* SnGeSSe (Pm), neutral selenium-on-sulfur antisite (Se_S) (next to 3 Sn), 32-atom supercell, elemental reference states: rev-vdW-DF2 formation energy E_f 0.28 eV
* Be3ZnS2Se2 (R3m), (11-20) surface, 3.6 Å film: hybrid DFT (HSE06) ionization potential 7.08 eV
* KLiTaNbO₆ (R3), strontium atom occupying a potassium lattice site (Sr_K), 1-in-4 replacement: DFT (r2SCAN) (remark: doubtful) substitution energy E_sub -1.88 eV
* CoNiCu₂ (I4̄m2): EAM (force field) (remark: without LO-TO splitting) highest optical phonon frequency at Γ 301 cm-1
* ordered Hf₀.₆Zr₀.₄N (C2/m), carbon atom occupying a nitrogen lattice site (C_N) (site 2 of 3), 1-in-15 replacement: DFT-PBE electronic density of states near the Fermi level (within about 0.4 eV) 0.293 states/eV per atom
* Ga5AlP3As3 (P1), neutral As-on-P antisite (site 1 of 3), 36-atom cell, from the pure elements: DFT-PBEsol formation energy E_f 0.19 eV
* In4GaAl2P7 (R3m): DFT (r2SCAN) calculated maximum gap around the Fermi energy 1.247 eV, calculated energy of the lowest unoccupied state relative to the highest occupied state 1.247 eV
* PdNi (P6̄m2): DFT-PBEsol V/N 12.7 Å³/atom
* Si₇C (P4̄3m), neutral silicon-on-carbon antisite (Si_C), cell size N_atoms = 32: GFN1-xTB (tight binding) electronic density of states near the Fermi level (within about 0.4 eV) 0.157 states/eV per atom
* Zr₂TiSe₆ (C2/m), 2D sheet, layer number N = 1: DFT (LDA) electron affinity χ 5.56 eV
* B6As (R-3m), neutral B-on-As antisite, 28-atom cell: DFT-PBE mean outward NN displacement Δr around the defect -0.125 Å, max. displacement of host atoms 0.239 Å
* (101̄0)-oriented Mg₆S₃Te₂Se surface (P31m), 6.4 Å thick film: DFT-PBE calculated lowest direct bandgap 2.652 eV
* ordered Ta₀.₇₅Nb₀.₂₅ (Fm3̄m), tungsten atom occupying a tantalum lattice site (W_Ta) (next to 4 Nb and 4 Ta), 1-in-24 replacement: DFT-PBEsol electronic density of states near the Fermi level (within about 0.4 eV) 1.254 states/eV per atom
* 4H-SiC (P63mc), P substituting for C (site 1 of 2), under -1.6% of biaxial strain in the (0001) plane, 1 in 16: PET-OMat-S (machine-learned potential) substitution energy E_sub 2.48 eV
* SrNb3O6 (R3m): SevenNet-0 (machine-learned potential) V/N 12.5 Å³/atom
* IrAgCuAl₉ (P4mm), neutral carbon interstitial (Cᵢ), cell size N_atoms = 24: DFT-PBEsol electronic density of states near the Fermi level (within about 0.4 eV) 0.338 states/eV per atom
* LaPt₄In (F4̄3m): DFT-PBEsol unit-cell parameter a 7.635 Å
* Nb₃AsP₂ (Cm), carbon atom occupying an arsenic lattice site (C_As) (site 1 of 2), x_C = 25%: LAK electronic density of states near the Fermi level (within about 0.4 eV) 0.281 states/eV per atom
* InGa₂AsSb₂ (I4̄m2), cadmium atom occupying an indium lattice site (Cd_In), 1-in-5 replacement: DFT-PBEsol calculated energy of the lowest unoccupied state relative to the highest occupied state 0.000 eV
* NbMoS3Se (P3m1), Te substituting for S (site 2 of 3), 1 in 12: DFT (LDA) (remark: doubtful: it includes the strain energy of another functional's geometry) substitution energy E_sub 1.06 eV
* AuAl (Pnma), (001) surface, 6.3 Å film: DFT (LDA) work function 4.39 eV
* GePbSi₂C₃Sn (Pm): MACE-MPA-0 (machine-learned potential) formation energy from the elements 0.54 eV per atom
* (001)-oriented ordered Mg₀.₅Zn₀.₅O surface (I4₁/amd), 4.3 Å thick film: DFT-PBE surface formation energy 0.71 J m-2
* GeSi3 (P-6m2), P substituting for Si (site 1 of 3), 1 in 24: r²SCAN+rVV10 (remark: doubtful: it includes the strain energy of another functional's geometry) substitution energy E_sub 0.25 eV